DFT results

1. RhSn (P63/mmc): WC N(E) within ~0.2 eV of E_F 0.382 states/eV per atom, mean Fermi speed 7.563 10⁵ m/s
2. Hf4Sn2Bi5Sb (No. 42): GGA-PBEsol K_0 87 GPa
3. PoO2 (Fm-3m), +3% biaxial strain in the (001) plane: r²SCAN min. optical phonon freq. at Γ (imag. as negative) -108.4 cm⁻¹
4. HgScOSe (No. 12): DFT-LDA formation energy -1.99 eV per atom
5. InAlB2Sb2P2 (No. 25): r²SCAN N(E) within ~0.4 eV of E_F 0.312 states/eV per atom, maximum zone-centre vibrational frequency of the computational cell 702.6 cm⁻¹
6. MgCdZn5Te7 (No. 160): r²SCAN formation energy -0.62 eV per atom
7. FeGaGe (No. 216): HSE K_0 134 GPa
8. MgZr3N (No. 221): MS2 (remark: doubtful: it includes the strain energy of another functional's geometry) formation energy -0.78 eV per atom
9. BeMg3Te3S (No. 8): PET-OMat-S (machine-learned potential) (remark: without LO-TO splitting) highest phonon wavenumber at q = 0 (without LO–TO splitting) 474 cm⁻¹
10. CsYLuF7 (No. 38): TPSS (remark: doubtful: it includes the strain energy of another functional's geometry) formation energy -3.89 eV per atom
11. ZnAlPO (No. 29): SevenNet-l3i5 (machine-learned potential) min. optical phonon freq. at Γ (imag. as negative) 79.89 cm⁻¹
12. InGa2AlP4 (No. 160): GGA-PBEsol cell volume per atom 21.5 Å³/atom
13. Ca3ZnO (No. 221): GGA-PBEsol (remark: without LO-TO splitting) highest phonon wavenumber at q = 0 (without LO–TO splitting) 277 cm⁻¹
14. MoPd2 (Immm): DFT-LDA N(E) within ~0.2 eV of E_F 0.704 states/eV per atom, mean Fermi speed 4.544 10⁵ m/s
15. V5Au (No. 65): SevenNet-0 (machine-learned potential) formation energy -0.02 eV per atom
16. Y2ScRh3Ni3In3 (No. 44): r²SCAN maximum distance from Rh to its first-shell neighbors 3.413 angstrom